formula & case & method & remark & reaction energy (electronic) [eV] & ΔrG at 200 °C, pi = 1 bar for every gas [eV] & ΔrG at 300 °C, pi = 1 bar for every gas [eV] & ΔrG at 400 °C, pi = 1 bar for every gas [eV] \\
\hline
the reaction 45/13 Al3Ta(s) + Al(CH3CH(CH2)CH3)3(g) → 37/13 Al4C3(s) + 45/13 TaC(s) + 27/2 H2(g) & - & r2SCAN+rVV10//rev-vdW-DF2 & this method missed its lab check, putting depositions too far uphill & 0.75 & -8.94 & -10.32 & -11.74 \\
the reaction Ti(N(CH3)2)2Cl2(g) + 3 SiH4(g) → TiSi2(s) + 2 CH3NCH2(g) + SiCl2(g) + 7 H2(g) & - & optB88-vdW//rev-vdW-DF2 & this method missed its lab check, putting depositions too far uphill & 4.42 & 0.38 & -0.34 & -1.08 \\
the reaction WOCl4(g) + 4 SiH2Cl2(g) → WSi2(s) + SiCl4(g) + SiCl3OH(g) + H2(g) + 5 HCl(g) & - & r2SCAN+rVV10//rev-vdW-DF2 & this method missed its lab check, putting depositions too far uphill & -0.30 & -1.80 & -2.10 & -2.41 \\
reaction 3 Al3Ti(s) + Al(CH3)3(g) → 3 TiC(s) + 10 Al(s) + 9/2 H2(g) & - & RPBE//rev-vdW-DF2 & this method missed its lab check, putting depositions too far uphill & 1.63 & -0.88 & -1.23 & -1.58 \\
reaction Mo((CH3)3CN)2Cl2(g) + 1/2 N2H4(g) → Mo(s) + 2 CH3C(CH2)CH3(g) + H2(g) + 3/2 N2(g) + 2 HCl(g) & - & optB88-vdW//rev-vdW-DF2 & this method missed its lab check, putting depositions too far uphill & 2.94 & -1.16 & -1.88 & -2.60 \\
the reaction Ru(C6H6)(chd)(g) + 2 H2(g) → Ru(s) + C6H6(g) + 3 C2H4(g) & chd: 1,3-cyclohexadiene & rev-vdW-DF2 & this method missed its lab check, putting depositions too far uphill & -0.34 & -1.34 & -1.59 & -1.83 \\
reaction 8 NiSi2(s) + Ni(PF3)4(g) → 9 NiSi(s) + 4 SiP(s) + 3 SiF4(g) & - & r2SCAN+rVV10//rev-vdW-DF2 & this method missed its lab check, putting depositions too far uphill & -9.83 & -11.04 & -11.26 & -11.47 \\
reaction 4 Al(CH3)3(g) + RhCl3(g) → RhAl(s) + 3 Al(CH3)2Cl(g) + 6 CH3(g) & - & rev-vdW-DF2 & this method missed its lab check, putting depositions too far uphill & 2.36 & -0.50 & -1.00 & -1.49 \\
reaction Ni(CH2CHCH2)Cp(g) + 1/2 Si2H6(g) → NiSi(s) + 8/5 CpH(g) + 17/10 H2(g) & - & rev-vdW-DF2 & this method missed its lab check, putting depositions too far uphill & -1.47 & -2.55 & -2.75 & -2.94 \\
reaction Ir(C2H4)2(acac)(g) + 5/2 H2(g) → Ir(s) + 2 C2H4(g) + 2 CO(g) + 3 CH4(g) & acac: acetylacetonate & r2SCAN+rVV10//rev-vdW-DF2 & this method missed its lab check, putting depositions too far uphill & -0.25 & -3.02 & -3.60 & -4.17 \\
reaction 5 CoSi(s) + Co(acac)2(g) → 3 Co2Si(s) + 2 SiO2(s) + 13/2 C(s) + 7/2 CH4(g) & acac: acetylacetonate & RPBE//rev-vdW-DF2 & this method missed its lab check, putting depositions too far uphill & -9.00 & -10.19 & -10.39 & -10.59 \\
reaction 7/4 TiI4(g) + 1/2 Si2Cl6(g) + 7/2 H2(g) → TiSi(s) + 3/4 TiCl4(g) + 7 HI(g) & - & rev-vdW-DF2 & this method missed its lab check, putting depositions too far uphill & 4.87 & 3.25 & 2.96 & 2.68 \\
reaction Ti(CH3CH(CH3)O)4(g) + 3 Al(CH3CH(CH2)CH3)3(g) → Al3Ti(s) + 9 CH3C(CH2)CH3(g) + 4 CH3C(CH3)O(g) + 13/2 H2(g) & - & rev-vdW-DF2 & this method missed its lab check, putting depositions too far uphill & 11.85 & -1.18 & -3.48 & -5.78 \\
reaction Ru(tmm)(CO)3(g) + SiH4(g) → RuSi(s) + 2 C2H4(g) + 3 CO(g) + H2(g) & tmm: trimethylenemethane & rev-vdW-DF2 & this method missed its lab check, putting depositions too far uphill & 1.30 & -1.60 & -2.18 & -2.74 \\
reaction 4/3 RuAl(s) + Al(CH3)2Cl(g) → 2/3 Ru2Al3(s) + 1/3 AlCl3(s) + 1/2 C(s) + 3/2 CH4(g) & - & r2SCAN+rVV10//rev-vdW-DF2 & this method missed its lab check, putting depositions too far uphill & -1.81 & -1.62 & -1.59 & -1.55 \\
reaction RhCp(CO)2(g) + 23/12 O2(g) → Rh(s) + 2/3 CpH(g) + 5/3 CO2(g) + 2 CO(g) + 1/2 H2O(g) & - & RPBE//rev-vdW-DF2 & this method missed its lab check, putting depositions too far uphill & -6.50 & -7.79 & -8.04 & -8.30 \\